First-principles data

According to r2SCAN + spin-orbit coupling, TiSi2-type Al2Ru (remark: The undoped crystal's own electrons and holes change the coefficient by 10 μV/K or more up to 10¹⁸ per cm³ at 300 K, up to 10¹⁹ at 600 K and up to 10¹⁹ at 900 K, and the second set's often at heavier doping and lower temperature too. Those values hang on the gap, and on giving electrons and holes the same relaxation time. HSE06 gives these bands a gap of 0.58 eV) has an undoped a-axis Seebeck coefficient at 300 K of 290 μV/K, an undoped a-axis Seebeck coefficient at 600 K of 183 μV/K, an undoped a-axis Seebeck coefficient at 900 K of 148 μV/K, a Sb (undoped, 300 K) of 183 μV/K, a Sb (undoped, 600 K) of 84 μV/K and a Sb (undoped, 900 K) of 46 μV/K.

At the r2SCAN + spin-orbit coupling level, tetragonal Bi2OSr4 (I4mm) (remark: The undoped crystal's own electrons and holes change the coefficient by 10 μV/K or more up to 10¹⁸ per cm³ at 900 K, and the second set's often at heavier doping and lower temperature too. Those values hang on the gap, and on giving electrons and holes the same relaxation time. r2SCAN usually makes a gap too narrow. HSE06 gives these bands a gap of 0.88 eV) shows an undoped a-axis Seebeck coefficient at 600 K of -69 μV/K, an undoped a-axis Seebeck coefficient at 900 K of -52 μV/K, a Seebeck tensor component Scc at 600 K without doping of -52 μV/K and a Seebeck tensor component Scc at 900 K without doping of -4 μV/K.

At the r2SCAN + spin-orbit coupling level, hexagonal CuLa3Se7Sn (P63) shows a Seebeck coefficient at zero doping and T = 900 K of -276 μV/K.

At the r2SCAN + spin-orbit coupling level, tetragonal Ga3Ta (I4/mmm) (remark: The undoped crystal's own electrons and holes change the coefficient by 10 μV/K or more up to 10²¹ per cm³ at 300 K, up to 10²¹ at 600 K and up to 10²¹ at 900 K, and the second set's often at heavier doping and lower temperature too. Those values, of which some even have their sign reversed, hang on the overlap, and on giving electrons and holes the same relaxation time. HSE06 gives these bands no gap) shows an undoped a-axis Seebeck coefficient at 300 K of -5 μV/K, an undoped a-axis Seebeck coefficient at 600 K of -13 μV/K, an undoped a-axis Seebeck coefficient at 900 K of -23 μV/K, a Seebeck tensor component Scc at 300 K without doping of -47 μV/K, a Seebeck tensor component Scc at 600 K without doping of -55 μV/K and a Seebeck tensor component Scc at 900 K without doping of -49 μV/K.